Simulation summary

| crystal | space group | system | method | remark | result |
|---|---|---|---|---|---|
| amorphous In-Ga oxide (In:Ga = 2:1) | - | O atom (bonded to 2 In and 1 Ga; 2.66 Å from the defect) at an O vacancy holding two H (charge 0; as two H on metals; the missing O was bonded to 4 In; nearest metals In at 2.2 Å, In at 2.2 Å, In at 2.3 Å, In at 2.4 Å and Ga at 3.7 Å) | DFT (r2SCAN) | such values missed their lab check; a learned potential made the glass | quadrupole coupling C_Q of ¹⁷O 4.92 MHz; field-gradient asymmetry η 0.61 |
| ZrO2 in the polar orthorhombic (Pca2₁) phase with anion-site N (3.12%) and compensating vacancies on 1.56% of the O sites | - | (111) film at 0% biaxial strain, Zr32O61N2 cell, lowest unconstrained path found for polarization reversal in 32 formula units | HSE06 on r2SCAN+rVV10 geometries | - | theoretical band gap (at the transition state) 4.84 eV |
| Ta_3 on clean β-Si3N4(0001) | - | lowest-energy geometry found, no chemical reaction with the support | r2SCAN+rVV10 | this method missed its lab check; rests on an intact structure that is metastable against reacting with the surface; the surface is metastable, as it has a lower form | energy per atom relative to the bulk metal 0.63 eV; binding energy per atom against free atoms (positive if bound) 7.68 eV |
| F-adsorbed Rh(111) (θ = 16.1 F/nm², initially adsorbate-free surface) | - | reaction 1/2 F2(g) → F(surface), simulation cell with a 0.75 nm² cross-section parallel to the surface | r2SCAN+rVV10 | this method missed its lab check; a rebuilt layer, which a real surface needn't reach; r2SCAN+rVV10's magnetism here may be an artefact | mean reaction energy (from zero up to this coverage) -2.46 eV; mean reaction energy (from 12.1 per nm² up to this coverage) -2.07 eV |
| amorphous Ga-Zn mixed oxide with a molar Ga-to-Zn ratio of 1:5 | - | O atom (neighbours Ga at 1.90 Å (which has 4 O), Zn at 1.96 Å (4 O), Zn at 1.98 Å (4 O), Zn at 2.36 Å (5 O)), melt-quench model no. 4, without defects | DFT (r2SCAN) | not checked against measurements; a learned potential made the glass | initial-state O 1s binding-energy shift (relative to its element's mean in the defect-free film) 0.36 eV |
| CH3OH/Ru(0001) precovered with dmpd at a density of 1.3 nm⁻² | - | 1.59 nm² cell, dmpd: 2,4-dimethylpentadienyl | r2SCAN+rVV10//rev-vdW-DF2 | the same calculation in rev-vdW-DF2 missed its lab check on clean surfaces | adsorption energy (negative if bound) -0.80 eV |
| CF3C(O)CC(CF)O* → CC(O)CC(CF3)O* + F* step on a θ-CuAl2(101) slab with mixed Al/Cu termination | - | - | optB88-vdW//rev-vdW-DF2 | not checked against measurements | reaction energy (each species adsorbed separately) -2.17 eV |
| HfZrO4 | Pc | La–vacancy complex (La_{Zr}–v_{O}), O site, CN = 1 Hf + 2 Zr, ⟨d⟩ = 2.11 Å, M = 1 μB (q = +2) and 0 μB (q = +1) | HISS | from an extrapolated curve; such values missed their lab check | relaxation energy (charge +2, from the geometry of charge +1) 1.34 eV; Huang Rhys factor (charge +2, from the geometry of charge +1) 40 |